Simulation summary

Calculations on BaCuGe3 in I4mm with HSE06 yield an electronic density of states near the Fermi level (within about 0.4 eV) of 0.221 states/eV per atom.
With HSE06, we obtain for the point defect Cu_Au in BaAu2Sn in P6_3/mmc (25% Cu) an electronic density of states near the Fermi level (within about 0.4 eV) of 0.329 states/eV per atom.
Calculations on the point defect V_Al^0 (next to 10 Al and 1 Ru) in RuNiAl12 in Amm2 (42-atom cell) with r2SCAN yield an electronic density of states near the Fermi level (within about 0.4 eV) of 0.347 states/eV per atom.
Calculations on a neutral Nb-on-Ge antisite (next to 3 Nb and 6 Pd) in NbPdGe in P-62m (27-atom cell) with HSE06 (remark: doubtful: the average over energy may be far from the value at the Fermi level itself, and can even change the other way) yield an electronic density of states near the Fermi level (within about 0.4 eV) of 0.509 states/eV per atom.
With rVV10, we obtain for Sb substituting for W (site 2 of 2) in W2V2S5Se3 in P3m1 (1 in 6) an electronic density of states near the Fermi level (within about 0.4 eV) of 0.363 states/eV per atom, a spin polarisation near the Fermi level of -26.87 %, a net spin magnetic moment per cell of 5.179 μ_B and a max. atomic spin moment m_s of 0.863 μ_B.
Calculations on the point defect Nb_Sc in ScRuNiZn in F-43m (1 in 8) with PBEsol yield an electronic density of states near the Fermi level (within about 0.4 eV) of 0.616 states/eV per atom.
With optB88-vdW, we obtain for Ca6Sc2N2Bi3Sb in C2 an electronic density of states near the Fermi level (within about 0.4 eV) of 0.093 states/eV per atom.
Calculations on Mn substituting for Hf in Hf2Ni3Cu4 in C2/m (1 in 8) with r²SCAN+rVV10 yield an electronic density of states near the Fermi level (within about 0.4 eV) of 0.516 states/eV per atom, a spin polarisation near the Fermi level of 0.40 %, a net spin magnetic moment per cell of 4.285 μ_B and a max. atomic spin moment m_s of 4.165 μ_B.